Calculations on a surface Mo atom (bonded to 10 Mo, and to N and Si of the adsorbate; 0.1 Å above the adsorbate-free surface's top heavy atom) beside intact adsorbed SiH3(NiPr2) on bare Mo(110) (coverage 0.89 per nm²) with PBEsol ΔSCF on r2SCAN+rVV10 geometries (remark: its lab check passed, but had no case like this; at best metastable, as a reacted form is lower) yield a Mo 3d5/2 binding energy (referenced to the Fermi level, calibrated to one measured line) of 227.83 eV and a Mo 3d5/2 BE shift from the substrate signal of -0.07 eV.